Simulation summary

| Crystal | Space group | Method | Density-of-states mass of the electrons by G0W0 [mₑ] |
|---|---|---|---|
| Li4CdP2 | Cc | G0W0@r2SCAN, with spin-orbit coupling where it matters, at 300 K | 0.42 |